Calculated properties

BaSrCoPdN (space group Imma) / SevenNet-0 (machine-learned potential) / formation energy: -0.45 eV atom⁻¹
Mg2ScAg (space group P4mm) / r²SCAN / DOS near E_F (about ±0.2 eV): 0.503 states/eV per atom / avg. Fermi velocity v_F: 5.305 10⁵ m/s / direction-averaged Drude plasma frequency: 4.610 eV / ω_p (basal plane): 4.614 eV / c-axis Drude plasma frequency: 4.604 eV / orientationally averaged ρλ figure of merit: 14.27 10⁻¹⁶ Ω m²